Simulation summary

According to DFT (r2SCAN), Y₂Co₃ZnGe₄ (space group P-4m2) has an average Bader charge of Y of 1.73 e, an average Bader charge of Co of -0.46 e, an average Bader charge of Zn of 0.04 e and an average Bader charge of Ge of -0.53 e.
At the r2SCAN + SOC level, Cs₂SiSe₂S (space group C2/m) shows a magnitude of the valence-band spin splitting of 0.00 meV, a VB spin-splitting coefficient α of 0.00 eV Å, a spin-orbit-induced spin splitting in the conduction band of 0.00 meV and a spin-splitting coefficient α for conduction electrons of 0.00 eV Å.